First-principles data

Formula; Space group; Case; Method; Theoretical direct band gap [eV]
InLaOSe₂ (100); P4/nmm; 8.2 Å thin film; HSE06; 2.393